{"formula": "Cs₂AgCrS₄", "sg": "Fddd", "xc": "r²SCAN+rVV10", "g(EF) [per eV per atom]": 0.54}
{"formula": "Mg₄Ir₃Cu", "sg": "I4/mmm", "case": "Mössbauer hyperfine parameters of 193Ir", "xc": "r²SCAN", "average isomer shift relative to Ir metal [mm/s]": -0.16}
{"formula": "Cs2AgCl7", "sg": "I4/mmm", "xc": "r²SCAN+rVV10 shifted to the HSE06 gap", "ordinary refractive index at 589 nm": 3.51, "refractive index for 589 nm light polarised parallel to the c-axis": 2.51}
{"formula": "NiCN₂", "sg": "P6₃/mmc", "xc": "r²SCAN", "compression modulus [GPa]": 135}
{"formula": "PbCH₅SBr₃", "sg": "Pm", "xc": "r²SCAN", "number of electrons in occupied 3p states per S atom": 3.8, "number of electrons in occupied 4p states per Br atom": 5.5, "normalized first moment of the occupied Br 4p projected density of states about the VBM [eV]": -2.03}
{"formula": "SrRh₂Si", "sg": "Pmmn", "xc": "r²SCAN", "real part of the relative permittivity at 633 nm": -0.76, "imaginary part of the relative permittivity at 633 nm": 16}
{"formula": "MgNi2IrB", "sg": "P4/mmm", "xc": "r²SCAN", "mean imaginary part of the interband dielectric function from 800 to 2500 nm": 44}
{"formula": "Ag₈Te₂S", "sg": "C2/m", "xc": "r²SCAN", "ε2^inter(3 eV)": 9.2, "ε2^inter(5 eV)": 6.6}
{"formula": "TaNb₂V", "sg": "P4/mmm", "xc": "r²SCAN", "nearest-neighbour Nb–V distance [Å]": 2.79, "nearest-neighbour Ta–Nb distance [Å]": 2.85}
{"formula": "Ba₃Al₂As₄", "sg": "Pnma", "xc": "r²SCAN", "r²SCAN bandgap excluding SOC [eV]": 1.45}
{"formula": "KPa(PO4)2", "sg": "P-3", "xc": "r²SCAN shifted to the HSE06 gap", "refractive index n (λ → ∞)": 1.65, "optical dielectric constant": 2.73, "real refractive index (589 nm)": 1.68, "long-wavelength Δn": 0.033, "birefringence at a wavelength of 589 nm": 0.035, "Abbe number Vd": 37}
{"formula": "Sr₃Pd₄Zn₄", "sg": "I-43m", "xc": "r²SCAN", "colour parameter L*": 77, "redness (a*)": 6, "yellowness (b*)": 6, "CIELAB chroma": 8}